Calculated properties

## ScSr₂O₃Cl [P4/nmm]
r2SCAN+rVV10 results
magnetic moment per atom: 0.0 μ_B/atom